Simulation summary

DFT-HSE06 run on VFeO₄ (I4̄m2), N replacing O, 1 in 16 finished: computed maximum gap around the Fermi energy = 1.764 eV, computed electronic gap between occupied and empty levels = 1.764 eV, total spin magnetic moment of the cell = 1 Bohr magnetons, maximum local spin moment = 4.098 Bohr magnetons; vs expt.: undoped VFeO4 (phase I, P-1): band gap = 2.1 eV
DFT-r2SCAN run on Nb₂Se, film, in (100) orientation,, about 14 Å thick, with Ta for the outermost Nb finished: work function φ = 4.0 eV
HSE03 run on TaTiB₃ (Cmcm), (001) slab, 10.7 Å film finished: work function φ = 4.4 eV
MS-B86bl run on Cr2PdTe6 (P-31m), sheet, 1 layer finished: N(E) within ~0.2 eV of E_F = 0.291 states/eV per atom, spin polarisation in the vicinity of the Fermi level = 27.54 %, maximum local spin moment = 2.960 Bohr magnetons
DFT-PBEsol run on InCu₅ (Cmmm), (100) slab, 7.6 Å film finished: work function φ = 4.5 eV
DFT (LDA) run on NiPt2Ag5 (Cmmm) finished: mean atomic volume = 15 Å³/atom
r²SCAN+SOC run on GaIn₃Sb₄ (C2) finished: N(E) within ~0.4 eV of E_F = 0.394 states/eV per atom
AK13 run on V₂HfSrO₈ (C2/m) finished: computed maximum gap around the Fermi energy = 3.596 eV, computed electronic gap between occupied and empty levels = 3.596 eV